We ran r2SCAN meta-GGA on YWMoO6 (P312) and found that its net moment is 0.0 μB per atom.
When the (001) face of NaAlSi6O(CN2)4N6 (P1) is calculated with r2SCAN meta-GGA, the surface energy is 1.3 J/m².
Measurements on CaAl2O4 (P21/c) find a linear thermal expansion coefficient of 6.8 10⁻⁶/K (273 to 1473 K). We ran r2SCAN, quasi-harmonic to first order on CF-type CaAl2O4 and found that its mean linear thermal expansion at 300 K by r2SCAN is 8.1 10⁻⁶/K, its mean linear thermal expansion from 300 to 1000 K by r2SCAN is 10.1 10⁻⁶/K, its mean Grüneisen parameter at 300 K by r2SCAN is 1.58 and its thermal pressure coefficient at 300 K by r2SCAN is 4.81 MPa/K.
When MgCuSb (I-4c2) is calculated with HSE06 hybrid DFT, the calculated band gap is 0.3 eV.